First-principles data

monoclinic HfO2 (P21/c), C on O's site next to a vacancy of O, charge -1, spin 1/2, on the O site with 4 Hf at a mean 2.20 Å and the O site with 3 Hf at a mean 2.08 Å, about C1 symmetry, nucleus: Hf with 7 O at 2.05 to 2.26 Å, 3.37 Å from the atom with the most spin by HSE06 (remark: hardly checked against measurements for such a metal; the orbital term is left out, and may be large; the isotropic part lacks core polarization) → isotropic component of the ¹⁷⁷Hf hyperfine tensor 19.3 MHz, axial hyperfine constant b of hafnium-177 with A∥ = a + 2b 0.44 MHz